{"compound": "charge-compensated Y-doped tetragonal ZrO2 (P42/nmc) with Y on 6.25% of cation sites and vacancies on 1.56% of O sites", "system": "0% biaxial strain relative to the polar phase's (001) plane, lowest-energy orientation for this phase, one Zr30Y2O63 SQS cell", "method": "r2SCAN+rVV10", "remark": "this method missed its lab check", "mean static permittivity (at fixed strain)": 45.6, "static permittivity normal to the film (at fixed strain, with its fourfold axis in the film's plane)": 59.4, "lowest principal static permittivity (at fixed strain)": 20.0, "middle principal static permittivity (at fixed strain)": 53.8, "highest principal static permittivity (at fixed strain)": 63.1}
{"compound": "Ruddlesden-Popper Sr3Ti2O7 with 1 La for Sr and 1 Na for Sr in 2 formula units", "system": "lowest arrangement found, stress-free, space group P1, the ideal Ruddlesden-Popper cell's axes a ≤ b, single domain at 0 K and fixed strain", "method": "DFT (PBEsol)", "remark": "the same calculation in r2SCAN+rVV10 missed its lab check; the cell is polar, so this may be a frozen ferroelectric's response", "mean static permittivity": 90.3, "static permittivity along a": 126, "static permittivity along b": 123, "static permittivity along c": 22.1}
{"compound": "polar orthorhombic Pca21 phase of HfO2 in which yttrium replaces 6.25% of the cations, filling consecutive cation planes normal to c one at a time, and 1.56% of the oxygen atoms are removed for charge balance", "system": "Hf30Y2O63 cell at its equilibrium lattice parameters", "method": "r2SCAN+rVV10", "mean static permittivity (at fixed strain)": 21.2, "static permittivity along the long axis a (at fixed strain)": 18.9, "static permittivity along b (at fixed strain)": 22.3, "static permittivity along the polar axis c (at fixed strain)": 22.4}
{"compound": "polar o-phase of ZrO2 (Pca2₁)", "system": "(111) film, +2% epitaxial strain", "method": "DFT-LDA", "remark": "not checked against measurements", "mean static permittivity (at fixed strain)": 26.9, "static permittivity normal to the film (at fixed strain)": 25.9, "mean optical permittivity": 5.50, "static permittivity along the long axis a (at fixed strain)": 22.5, "static permittivity along b (at fixed strain)": 29.5, "static permittivity along the polar axis c (at fixed strain)": 28.8}
{"compound": "polar orthorhombic ZrO2 (space group Pca2_1) with 6.25% of the cations replaced by Al and 3.12% of the anions replaced by F", "system": "cell and ions relaxed to zero stress, single Zr30Al2O62F2 SQS cell", "method": "DFT-LDA", "mean static permittivity (at fixed strain)": 25.5, "static permittivity along the long axis a (at fixed strain)": 21.8, "static permittivity along b (at fixed strain)": 26.8, "static permittivity along the polar axis c (at fixed strain)": 27.9}
{"compound": "charge-compensated Yb-doped tetragonal ZrO2 (P42/nmc) with Yb on 6.25% of cation sites and vacancies on 1.56% of O sites", "system": "cell and ions relaxed to zero stress, single Zr30Yb2O63 SQS cell", "method": "r2SCAN meta-GGA", "remark": "the same calculation in r2SCAN+rVV10 missed its lab check", "mean static permittivity (at fixed strain)": 46.3, "lowest principal static permittivity (at fixed strain)": 20.3, "middle principal static permittivity (at fixed strain)": 57.5, "highest principal static permittivity (at fixed strain)": 61.1}
{"compound": "monoclinic (P21/c) HfO2 with Ce on 6.25% of the cation sites", "system": "clamped to the polar phase's (001) plane at +2% biaxial strain, in its own lowest orientation, one quasi-random Hf30Ce2O64 cell", "method": "DFT (PBEsol)", "remark": "not checked against measurements", "mean static permittivity (at fixed strain)": 19.1, "static permittivity normal to the film (at fixed strain, with its long axis in the film's plane and its twofold axis in the film's plane)": 21.8, "mean optical permittivity": 5.09, "lowest principal static permittivity (at fixed strain)": 16.2, "middle principal static permittivity (at fixed strain)": 19.3, "highest principal static permittivity (at fixed strain)": 21.9}
{"compound": "monoclinic P21/c Hf0.5Zr0.5O2 with 6.25% Sc substitution on the cation sublattice and, on the O sublattice, 1.56% charge-compensating plus 3.12% uncompensated vacancies", "system": "cell and ions relaxed to zero stress, single Hf15Zr15Sc2O61 SQS cell", "method": "DFT (PBEsol)", "remark": "not checked against measurements", "mean static permittivity (at fixed strain)": 19.3, "mean optical permittivity": 5.48, "lowest principal static permittivity (at fixed strain)": 16.1, "middle principal static permittivity (at fixed strain)": 20.0, "highest principal static permittivity (at fixed strain)": 21.7}
{"compound": "monoclinic (P21/c) Hf0.5Zr0.5O2 with La on 6.25% of the cation sites and compensating vacancies on 1.56% of the O sites", "system": "clamped to the polar phase's (111) plane at +3% biaxial strain, in its own lowest orientation, one quasi-random Hf15Zr15La2O63 cell", "method": "r2SCAN+rVV10", "remark": "not checked against measurements", "mean static permittivity (at fixed strain)": 20.7, "static permittivity normal to the film (at fixed strain, with its long axis at about 55° to the film's normal, its twofold axis at about 55° to the film's normal and the normal within its obtuse angle)": 20.6, "mean optical permittivity": 4.82, "lowest principal static permittivity (at fixed strain)": 17.5, "middle principal static permittivity (at fixed strain)": 21.1, "highest principal static permittivity (at fixed strain)": 23.6}
{"compound": "Nd-doped monoclinic HfO2 (P21/c) with Nd on 12.5% of cation sites and charge-compensating vacancies on 3.12% of O sites", "system": "cell and ions relaxed to zero stress, single Hf28Nd4O62 SQS cell", "method": "DFT (PBEsol)", "mean static permittivity (at fixed strain)": 18.7, "lowest principal static permittivity (at fixed strain)": 16.0, "middle principal static permittivity (at fixed strain)": 19.2, "highest principal static permittivity (at fixed strain)": 20.8}
{"compound": "cell of 16 MgO formula units in the NaCl structure with 2 Be substituting for Mg", "system": "one quasi-random cell, (111) film at 0% biaxial strain, space group Cm, pseudocubic axes a ≤ b ≤ c, single domain at 0 K and fixed strain", "method": "DFT (PBEsol)", "remark": "the same calculation in r2SCAN+rVV10 missed its lab check; r2SCAN+rVV10 misses the rise in permittivity seen in real (Be,Mg)O films", "mean static permittivity": 10.3, "static permittivity normal to the film": 10.1, "static permittivity along a": 10.1, "static permittivity along b": 10.1, "static permittivity along c": 10.9}
{"compound": "perovskite polymorph of SrHfO3", "system": "(001) thin film at a biaxial misfit strain of +3%, Pnma symmetry, a ≤ b in pseudocubic notation, single-domain state at 0 K, mechanically clamped", "method": "DFT (PBEsol)", "remark": "not checked against measurements", "mean static permittivity": 50.4, "static permittivity normal to the film": 27.8, "static permittivity along a": 61.7, "static permittivity along b": 61.7, "static permittivity along c": 27.8}